First-principles data

Calculations on Sb_Ga in Al3GaP4 (P-43m) (ordered alloy) with HSE06 hybrid DFT yield a closest antimony–phosphorus distance, charge state +2 of 2.48 angstrom, an off-centre displacement of the Sb atom at charge +2 of 0.00 angstrom, a closest antimony–phosphorus distance, charge state 0 of 2.63 angstrom and an off-centre displacement of the Sb atom at charge 0 of 0.03 angstrom.